strontium platinum arsenide SrPtAs in #109, (100)-oriented surface, 12.8 Å thick film / r2SCAN / surface energy per unit area: 0.99 J/m^2
iron palladium phosphide FePdP in #129, (100)-oriented surface, 9.0 Å thick film / SevenNet-l3i5 (machine-learned potential) / surface energy per unit area: 1.53 J/m^2
Ba-Sc-Au compound BaScAu in #129 / PBEsol / C33: 58.06 GPa / C44: 11.18 GPa / VRH Poisson's ratio: 0.372 / longitudinal wave speed c$_L$ in a polycrystal: 2.823 km/s / polycrystalline transverse sound velocity: 1.274 km/s / θ$_D$^el: 139.4 K
La4Rh in I41/amd, Ca substituting for La, 1 in 24 / HSE06 / ΔE$_{sub}$: 0.20 eV